At the optB88-vdW level, ReNb2WS8 (Pmm2) (-1% biaxial strain parallel to (001)) shows a density of states within about 0.4 eV of the Fermi energy of 0.272 states/eV per atom.
According to LDA, ordered Ba0.5Ca0.5HfO3 (P4mm) (ordering with P4mm symmetry, 33% of pairs unlike) has a density ρ of 7.670 g/cc, a nearest-neighbor distance averaged over all atoms of 2.135 angstrom, a lattice parameter a of 4.064 angstrom and a lattice constant c of 8.262 angstrom.